{"compound": "gaseous MgCp(NHtBu)", "system": "name: (tert-butylamido)(cyclopentadienyl)magnesium", "method": "binary-encounter-Bethe (BEB) theory on Hartree-Fock orbitals with an ωB97M-V threshold", "remark": "not checked against measurements", "electron-impact total ionization cross section (TICS) at 50 eV [Å²]": 25.3, "electron-impact total ionization cross section (TICS) at 70 eV [Å²]": 26.6, "electron-impact total ionization cross section (TICS) at 100 eV [Å²]": 25.7, "electron-impact total ionization cross section (TICS) at 200 eV [Å²]": 20.2, "electron-impact total ionization cross section (TICS) at 500 eV [Å²]": 11.7, "electron-impact total ionization cross section (TICS) at 1000 eV [Å²]": 7.09}